DFT results

Compound & Symmetry & Case & Method & Remark & Result \\
\hline
clean (001) face of TiSi$_{2}$ in the C54 structure & - & C atom (in C5H5; bonded to H and 2 C, and to Ti of the surface; one of 5 alike) of reacted TiCp(NMe2)3 (split into C6H18N3Ti (on Si and Ti) and C5H5 (on Ti)), adsorbate coverage of 0.64 per nm² & RPBE ΔSCF on r2SCAN+rVV10 geometries & not checked against measurements; the thin slab distorts; the surface is metastable, as it has a lower form; other products may be lower & core-level C 1s binding-energy shift (relative to C bonded to H, 2 C and Ti in gaseous TiCp(NMe2)3, after adding the adsorbate-free surface's work function) -1.53 eV \\
ordered Hf$_{0.5}$Zr$_{0.5}$O$_{2}$ & Pc & Y-for-Hf substitution paired with an Al-for-Hf substitution, polar orthorhombic phase, Hf and Zr in alternate (001) planes, charge -1, spin 1/2, about C1 symmetry, nucleus: Zr with 7 O at 2.06 to 2.33 Å, 3.62 Å from the atom with the most spin & r2SCAN on HSE06 geometries & this charge is never the stable one; the isotropic part lacks core polarization; in a test radical the isotropic part was over 25% off the all-electron value & Zr-91 spin-dipolar hyperfine constant A$_{dip}$ (A∥ = A$_{iso}$ + 2A_dip) -0.50 MHz \\
beta-Si$_{3}$N$_{4}$ & P6$_{3}$/m & Hf-for-Si substitution paired with a C-for-Si substitution, total spin moment of 1 μB in the -1 charge state and 0 μB in the -2 charge state & DD-r2SCAN & it has rearranged away from the named sites; one vibration describes it poorly; such values missed their lab check & Huang–Rhys factor for lattice relaxation after the charge-state change -2 → -1, evaluated in charge state -1 42; effective vibrational quantum ħΩ at charge -1 along the generalized coordinate Q between charge states -1 and -2 74 meV; Huang–Rhys factor for lattice relaxation after the charge-state change -1 → -2, evaluated in charge state -2 33; effective vibrational quantum ħΩ at charge -2 along the generalized coordinate Q between charge states -1 and -2 54 meV; PL FWHM (0 K, electron capture, initial charge -1) 0.41 eV \\
atomic F at the stepped Rh(211) surface & - & lowest-energy site at a coverage of 1.4 F/nm² & rev-vdW-DF2 & this method missed its lab check on pure metals & F adsorption energy, reference gaseous HF minus one-half H$_{2}$, negative = exothermic -0.54 eV \\
TiN/o-Hf$_{0.5}$Zr$_{0.5}$O$_{2}$/TiN stack in short circuit ((001)-oriented Pca2_1 film, Ti-terminated (111) electrodes) & - & t$_{FE}$ = 10 cation layers, ordered cations, B1-TiN strained to the FE lattice, abrupt monodomain model, P vs. cubic fluorite & TASK on r2SCAN+rVV10 geometries & the same calculation in HSE06 missed its lab check; the film became distorted at an interface & electron Schottky barrier height with polarization pointing toward the interface 0.50 eV \\
Si2 W1 & I4/mmm & vanadium-for-Si substitution & r2SCAN meta-GGA & - & net Bader charge of vanadium 0.96 e; atomic magnetic moment of vanadium 0 Bohr magnetons; V$_{rel}$ 3.3 Å^3; shortest V-Si interatomic distance 2.57 Å; shortest V-W interatomic distance 2.61 Å \\
Ge-site-doped SiGe (F-43m) with 7.3×10²⁰ Zn atoms per cm³ (3.12% of that sublattice) & - & non-SOC calculation, ordered alloy host at its undoped r2SCAN lattice constants, periodic neutral impurity array & r2SCAN meta-GGA & not checked against measurements & penetration of the Fermi level into the valence band of the impurity-free host with as many holes in a uniform negative background 0.447 eV \\
clean niobium (110) surface & - & ordered monolayer of the carboxylic acid C11H5F17O2 (R-COOH → RCOO* + ½ H2, R = 1H,1H,2H,2H-perfluorodecyl), grafting density 3.72 molecules/nm², 2 per simulation cell & rev-vdW-DF2 & not checked against measurements; a carboxylate has bent over, and binds through its carbon too & ΔE$_{rxn}$ per molecule (vs uncoated surface + gas, negative if favourable) -3.84 eV; grafting energy per unit area from the vapour onto the ungrafted surface (negative = favourable) -14.3 eV/nm² \\
N3 Nb4 & I4/mmm & Zn-for-Nb substitution, lowest-energy inequivalent site & PBEsol on r2SCAN geometries & not checked against measurements & Zn impurity formation energy, referenced to bulk Zn and bulk Nb 2.44 eV \\
hydroxylated ($\bar{1}$11) facet of m-HfO$_{2}$ bearing 2.3 terminal and 2.3 bridging OH groups plus 2.3 adsorbed H$_{2}$O per nm² & - & surface O atom (bonded to 3 Hf, and to Sn of the adsorbate; 1.6 Å below the adsorbate-free surface's top heavy atom) beside the adsorbed product of the step O-H* + Sn(NMe2)4 → O-Sn(NMe2)3* + HNMe2, adsorbate coverage of 0.76 per nm² & r2SCAN ΔSCF on r2SCAN+rVV10 geometries & its lab check passed, but had no case like this; the product may have lower forms & O 1s core-level binding energy (CLBE, from the surface's pre-adsorption vacuum level, aligned to one measured peak) 534.62 eV; O 1s CLS relative to the substrate component -0.12 eV; initial-state O 1s chemical shift referenced to the substrate signal -0.04 eV; final-state (screening) contribution to the O 1s binding energy shift from the substrate line -0.08 eV \\
the reaction ZrCpCl3* + H* → ZrCpCl2* + HCl* on Al-terminated D023-ZrAl3(110) & - & - & r2SCAN+rVV10//rev-vdW-DF2 & the same calculation in rev-vdW-DF2 missed its lab check; the path's real top is probably higher; only an estimate, as no saddle converged & activation energy relative to the separately adsorbed reactants 1.54 eV \\
interstitial O at the coincidence interface of C54 TiSi2(001) with two sheets of graphene & - & 1 solute/0.59 nm², 1:4 surface cells, twisted by 0.1°, graphene strained by -2.8% and -3.4% in plane, shortest axis a and longest c & rev-vdW-DF2 & the same calculation in r2SCAN missed its lab check; an idealized interface, with no sites tried inside the graphene; on the faces it's nearly two separate defects; the fracture surfaces are metastable & Rice-Wang change in cleavage work per impurity atom (negative when embrittling), impurity left on the TiSi$_{2}$ side of the cleaved interface -0.68 eV \\
amorphous Al2O3 on amorphous SiO2 & - & Al atom (bonded to 5 O at 1.81 to 2.01 Å; 4.0 Å from the defect's centre; at the interface) at an O vacancy with added 2 H (charge +4; 1.4 Å into the amorphous Al2O3 from the interface) in a stack & r2SCAN ΔSCF on HSE06 geometries & atoms' shifts narrowly missed their lab check; one small model of the interface; includes a wider rearrangement of the stack; an unsure alignment; the passivant doesn't stay bonded at the defect; the frozen core made Al's shifts 12% off in test molecules & ΔBE(Al 2p) vs. the interior mean of defect-free amorphous Al$_{2}$O$_{3}$ 3.22 eV \\
α-cristobalite SiO2(101) with 4.9 single silanols per nm² & - & reaction Y-O-H* + Ti(OMe)4 → Y-O-Ti(OMe)3* + MeOH (next cycle's ligand exchange; following O-H* + YCp3 → O-Y(C5H5)2* + CpH and then O-Y(C5H5)2* + H2O → O-Y(C5H5)(OH)* + CpH and then O-Y(C5H5)(OH)* + H2O → O-Y(OH)2* + CpH; the grafted Y is bonded to three O and one OH of the surface), 1.63 nm² cell & rev-vdW-DF2//r2SCAN+rVV10 & r2SCAN+rVV10 missed its lab check on barriers; a surface group had already gained or lost an atom, unlike in the equation; the reference surface relaxed to a lower form; the starting fragment isn't quite the equation's & reaction barrier with respect to the adsorbed initial state 0.81 eV; TS energy relative to isolated reactants -1.30 eV; back-reaction barrier from the surface-bound products 0.16 eV; overall ΔE‡ including the desorption step (greatest rise from any state to any that follows it) 1.15 eV \\
amorphous HfO2 on amorphous Al2O3 & - & Al atom (bonded to 4 O at 1.72 to 1.93 Å; 2.7 Å from the defect's centre; 5.1 Å into the amorphous Al2O3 from the other interface) at an O vacancy (charge +2; 4.2 Å into the amorphous Al2O3 from the interface) in a stack & HSE06 ΔSCF & atoms' shifts narrowly missed their lab check; one small model of the interface; includes a wider rearrangement of the stack; the frozen core made Al's shifts 12% off in test molecules & E$_{B}$(Al 2p, with defect) − E$_{B}$(Al 2p, same atom without defect) 1.04 eV \\
Zn4SeS3 & P-43m & O on Se's site, an ordered alloy, in the growth that favours it most, with chemical potentials relative to the elements of -1.85 eV for O and -0.27 eV for Se & r2SCAN with HSE06 band edges & not checked against measurements & energy of formation for net charge +2 with the electron chemical potential at the VBM 1.60 eV; energy of formation for net charge 0 with the electron chemical potential at the VBM 0.73 eV; energy of formation for net charge -1 with the electron chemical potential at the VBM 4.28 eV; energy of formation for net charge -2 with the electron chemical potential at the VBM 7.66 eV; ΔH$_{f}$ (E$_{F}$ = E$_{VBM}$ + E$_{g}$/2) 0.73 eV \\